BiSbSe₂Te [No. 160], freestanding sheet, 3-layer slab; optB88-vdW; ionization energy 5.46 eV
Ga₂NAs [No. 160], (112̄0) facet, 7.1 Å thick; GGA-PBEsol; ionization energy 4.93 eV
β-Ga₂O₃, (100) facet, 17.9 Å thick; HSE06@PBE; ionization energy 8.39 eV
BaPbSSe [No. 160], (112̄0) facet, 4.5 Å thick; GGA-PBE; ionization energy 4.33 eV
MgCdSe₂ [No. 122], (110) facet, 4.2 Å thick; GGA-PBE; ionization energy 6.08 eV
CdZnO2 [R3m], (11-20) surface, 5.1 Å film; PBEsol+D3; ionization energy 5.43 eV
zinc blende InSb, (110) facet, 4.7 Å thick; HSE; ionization energy 5.19 eV [expt.: ionisation energy 4.77 eV (single crystal, (110) face, 300 K, p-type, 5e14 cm-3, photoelectric emission)]
CaMg2Sb2 [P-3m1], (0001) surface, 22.4 Å film; PBE+D3(BJ); ionization energy 3.84 eV
Sb2S3, sheet; GGA-PBE; ionization energy 6.06 eV
GeSb2S2Te2 [R3m], sheet, 1 layer; LDA (remark: doubtful); ionization energy 6.36 eV
PbS, (001) thin film, around 12 angstroms thick, outermost lead swapped out for tin; HSE06@PBE; ionization energy 4.80 eV
InGaP₂ [No. 31], (100) facet, 4.0 Å thick; GGA-PBE; ionization energy 5.70 eV
K2O [P-3], (0001) surface, 13.6 Å film; GGA-PBE; ionization energy 1.67 eV
rhombohedral Bi₂Se₃ [No. 166], freestanding sheet, layer count 1; PBE+D3(BJ); ionization energy 5.94 eV
BN [No. 42], freestanding sheet, 3-layer slab; LDA; ionization energy 6.01 eV
HfO2 [P42/nmc], (100) surface, 7.2 Å film; GGA-PBE; ionization energy 5.91 eV
SiGe [No. 12], (001) facet, slab thickness 6.7 Å, H-passivated; GGA-PBEsol; ionization energy 4.97 eV
LaSO [No. 64], (110) facet, 5.4 Å thick; HSE06@PBE; ionization energy 4.66 eV
Bi₄SSeTe₄ [No. 12], freestanding sheet, layer count 1; LDA; ionization energy 5.61 eV
LaLuO₃ [No. 156], (112̄0) facet, 5.6 Å thick; GGA-PBE; ionization energy 4.13 eV
ScAlN₂ [No. 156], (112̄0) facet, 10.0 Å thick; HSE; ionization energy 4.92 eV
2H-WTe₂, freestanding sheet, 3-layer slab; r²SCAN; ionization energy 4.74 eV
Cd₃HgSeTe₃ [No. 160], (112̄0) facet, 9.1 Å thick; GGA-PBEsol; ionization energy 5.27 eV
GeTe, (100) film, about 12 Å thick; GGA-PBEsol; ionization energy 4.25 eV
SnMgO₂ [No. 39], freestanding sheet, 3-layer slab; rev-vdW-DF2; ionization energy 5.10 eV
GaAlAs₂ [No. 156], (112̄0) facet, 4.0 Å thick; HSE06@PBE; ionization energy 6.05 eV
In₃Al₂As₅ [No. 160], (112̄0) facet, 6.3 Å thick; LDA; ionization energy 5.22 eV
HfZrO₄ [No. 119], (100) facet, 4.0 Å thick; HSE06@PBE; ionization energy 8.56 eV
SiGe₅ [No. 119], (100) facet, slab thickness 8.0 Å, H-passivated; GGA-PBEsol; ionization energy 4.46 eV
CuGaO2 [Pna21], (100) surface, 10.7 Å film; GGA-PBEsol; ionization energy 5.04 eV
Si₃GeSn₂ [No. 156], (112̄0) facet, slab thickness 6.3 Å, H-passivated; HSE; ionization energy 5.21 eV
AlGaCl6 [C2], sheet, 1 layer; LDA; ionization energy 8.09 eV